Ga5AlN6 (gallium aluminum nitride) [Cm], neutral aluminum-on-gallium antisite defect (site 1 of 5), cell size N_atoms = 36 by DFT-PBEsol → average outward displacement of the defect's nearest neighbors -0.048 Å, maximum host-atom displacement 0.051 Å
Ti3SnO8 (titanium tin oxide) [Immm], nitrogen incorporated on the oxygen sublattice (site 1 of 3), 3.12% N-doped by DFT-PBEsol (remark: doubtful) → computed largest spacing between adjacent energy levels near the Fermi level 0.925 eV
ZrO2 (zirconium oxide) [P42/nmc], (100)-oriented surface, film thickness 9.0 Å by PBE+D2 → ionization potential (IP) 5.12 eV
TiIrSi2 [Pmn21], (100) surface, 3.9 Å film by DFT-PBE → workfunction 4.53 eV